DFT results

Crystal  System  Theory  Remark  Result
wurtzite Al₀.₇₅Sc₀.₂₅N alloyed with Ca and Hf at 2.08% and 2.08% of the cation sites, respectively  zero pressure, single Al₃₄Sc₁₂HfCaN₄₈ SQS realization, lowest switching path found with all atoms free to move independently, 48 f.u.  DFT-r2SCAN  not checked against measurements  energy barrier to polarisation reversal, ΔE_b 71.8 meV per formula unit
Si-substituted Pca2₁ HfO₂, 6.25% of cation sites  (111)-oriented film at -2% epitaxial strain, biaxial, one Hf₃₀Si₂O₆₄ special quasirandom structure, uniform switching in which polar layers become spacers and vice versa  r²SCAN+rVV10  not checked against measurements; another path to the same state is lower  energy barrier to polarisation reversal, ΔE_b 30.3 meV per formula unit
Ca,Mo-codoped polar orthorhombic ZrO₂ (Pca2₁) with 3.12% Ca and 3.12% Mo on the cation sites  zero stress, one Zr₃₀CaMoO₆₄ SQS supercell, coherent switching path through the t-phase  DFT (LDA)  not checked against measurements  energy barrier to polarisation reversal, ΔE_b 29.6 meV per formula unit; ΔE between final and initial polarization states, E_final − E_initial, with dopants kept on their original sites -3.3 meV per formula unit; half the switched polarization along c 56.1 μC cm⁻²
Sc-substituted polar orthorhombic Hf₀.₅Zr₀.₅O₂ with Sc on 6.25% of cation sites and 1.56% of the O sites vacant to compensate it  (111) film biaxially strained by -1%, one Hf₁₅Zr₁₅Sc₂O₆₃ SQS, P reversal in 32 f.u., lowest path found, path unconstrained  DFT-r2SCAN  not checked against measurements  energy barrier to polarisation reversal, ΔE_b 26.6 meV per formula unit